compound  space group  functional  mean Bader charge on calcium atoms [e]  mean Bader charge on gold atoms [e]  mean Bader charge on silicon atoms [e]
Ca2Au6Si3  P-62m  DFT (r2SCAN)  1.47  -0.85  0.72